First-principles data

Calculations on In$_{2}$Y$_{5}$O$_{2}$ (Imma) with r²SCAN yield a density of 5.50 g/cm³, an energy above the lowest-energy combination of other phases of 81 meV atom⁻¹, a cohesive energy of the solid of 5.14 eV atom⁻¹ and a density of states at the Fermi energy of 0.44 per eV per atom. With r2SCAN+rVV10, we obtain for MgSb$_{4}$Se$_{7}$ (C2/m) a density of 5.47 g/cm³, an energy above the lowest-energy combination of other phases of 12 meV atom⁻¹ and a cohesive energy of the solid of 3.12 eV atom⁻¹. Calculations on Ni$_{13}$Fe$_{3}$ (P4/mmm) with r²SCAN yield a density of 8.97 g/cm³, an energy above the lowest-energy combination of other phases of 6 meV atom⁻¹, a cohesive energy of the solid of 4.75 eV atom⁻¹ and a density of states at the Fermi energy of 0.75 per eV per atom. With r2SCAN+rVV10, we obtain for Pd$_{2}$La$_{2}$O$_{7}$ (Fd$\bar{3}$m) a density of 6.96 g/cm³, an energy above the lowest-energy combination of other phases of -34 meV atom⁻¹ and a cohesive energy of the solid of 5.46 eV atom⁻¹. With r²SCAN, we obtain for AlBaBO$_{4}$ (Cm) a density of 4.19 g/cm³, an energy above the lowest-energy combination of other phases of 25 meV atom⁻¹ and a cohesive energy of the solid of 6.40 eV atom⁻¹. With r²SCAN, we obtain for antifluorite Mg$_{2}$Si a density of 2.00 g/cm³, an energy above the lowest-energy combination of other phases of -85 meV atom⁻¹ and a cohesive energy of the solid of 2.90 eV atom⁻¹. Experimentally, it has a density of 1.94 g/cm³ (fluorite, 293 K). With r²SCAN, we obtain for double perovskite YSr$_{2}$SbO$_{6}$ a density of 5.69 g/cm³, an energy above the lowest-energy combination of other phases of -72 meV atom⁻¹ and a cohesive energy of the solid of 5.67 eV atom⁻¹. With r2SCAN+U, we obtain for V$_{6}$CdCu$_{9}$Rb$_{2}$O$_{26}$ (Pm) a density of 4.79 g/cm³ and an energy above the lowest-energy combination of other phases of 11 meV atom⁻¹. Calculations on CsNbP$_{2}$O$_{8}$ (C2/m) with r²SCAN yield a density of 3.40 g/cm³, an energy above the lowest-energy combination of other phases of -23 meV atom⁻¹ and a cohesive energy of the solid of 5.67 eV atom⁻¹. Calculations on Ti2CSb (P63/mmc) with r²SCAN yield a density of 6.38 g/cm³, an energy above the lowest-energy combination of other phases of 8 meV atom⁻¹, a cohesive energy of the solid of 5.65 eV atom⁻¹ and a density of states at the Fermi energy of 0.64 per eV per atom. Calculations on CuMnTeO6 (Pc) with r2SCAN+U yield a density of 6.10 g/cm³ and an energy above the lowest-energy combination of other phases of 11 meV atom⁻¹. Calculations on BeTe (F-43m) with r2SCAN+rVV10 yield a density of 5.06 g/cm³, an energy above the lowest-energy combination of other phases of -461 meV atom⁻¹ and a cohesive energy of the solid of 3.66 eV atom⁻¹. Experiment gives it a density of 5.1 g/cm³ (zincblende) and a cohesive energy of 661 kJ/mol (heats of formation).